First-principles data

According to optB88-vdW on rev-vdW-DF2 geometries, an ordered monolayer of the amine C10H6F17N (R-NH2 → RNH2*, R = 1H,1H,2H,2H-perfluorodecyl) on clean Ni(111) (coverage 2.4 molecules nm⁻², 1 per surface cell) (remark: not checked against measurements; noisy by about 0.05 eV) has a bare-substrate work function of 5.39 eV. According to rev-vdW-DF2, splitting of chemisorbed AlHI into adsorbed AlH and an iodine adatom on Al-terminated NiAl(100) (remark: this method puts whole depositions too far uphill) has a ΔrE for separately adsorbed species of -0.52 eV. According to rev-vdW-DF2, the band of the umbrella of CH3 bonded to Si (3 modes per cell) at the reacting site after the step SiMe3Cl → SiMe3* + Cl* on bare m-HfO2(-111) (cell covering 1.3 square nanometres) (remark: not checked against measurements; the product may have lower forms) has an infrared intensity I⊥ (per cell, field perpendicular to the surface plane) of 19 km/mol. According to DD-PBE0 on HSE06 geometries, a pair made of substitutional zirconium on the silicon site and a native oxygen interstitial (Zr_Si–O_i) in quartz (silicon(IV) oxide) (P3_221) (charge +1, spin 1/2, about C1 symmetry, nucleus: Si with 4 O at 1.60 to 1.62 Å, 3.61 Å from the atom with the most spin) has a ∫(ρ↑ − ρ↓) dV over the atom's Voronoi cell of 0.000 electrons. According to optB88-vdW//rev-vdW-DF2, the reaction Al(N(CH3)2)3* → Al(N(CH3)2)2* + N(CH3)2* on Al-terminated RuAl(100) precovered with 2.5 (Cp) per nm² (1.61 nm² of surface per periodic cell) (remark: the same calculation in rev-vdW-DF2 missed its lab check on clean surfaces' barriers; any barrier to entering the layer is left out) has an apparent activation barrier, referenced to the gas-phase reactant of -0.29 eV. At the r2SCAN on HSE06 geometries level, a pair made of substitutional gallium on the indium site and a fluorine interstitial defect (Ga_In–F_i) in bixbyite diindium trioxide (charge 0, spin 1/2, on the In site with 6 O at a mean 2.18 Å, about C1 symmetry, nucleus: In with 6 O at 2.13 to 2.24 Å, 4.47 Å from the atom with the most spin) (remark: the isotropic part lacks core polarization) shows an isotropic part of the ¹¹⁵In hyperfine interaction of -34.4 MHz and an anisotropic ¹¹⁵In hyperfine interaction constant b (A∥ = a + 2b) of 3.08 MHz. At the DFT (r2SCAN) level, substitutional rhodium on the hafnium site (Rh_Hf) in hafnium zirconate (Pc) (total magnetic moment 2 μB for q = +1 and 1 μB for q = 0) shows a mass-weighted structural difference ΔQ = (Σ mi ΔR_i²)^½ between charge states +1 and 0 of 2.33 amu^½ Å and a largest atomic displacement between the +1 and 0 charge states of 0.19 Å. According to HSE06-D3(BJ)//r2SCAN+rVV10, the reaction O-WF5* + H2O → O-WF4(OH)* + HF (co-reactant's ligand exchange; following O-H* + WF6 → O-WF5* + HF; the grafted W is bonded to one O of the surface) on hydroxylated α-Al2O3(0001), with 15.3 bridging OH per nm² (calculated in a cell of 1.37 square nanometers) has a theoretical HOMO–LUMO gap of the thin slab before reaction (including surface states) of 3.65 eV, a position of the slab's highest filled level on the vacuum scale prior to the reaction step of -7.75 eV, a vacuum-aligned lowest empty level of the slab before the surface reaction of -4.09 eV and a theoretical thin-slab Eg at the TS including surface states of 4.28 eV.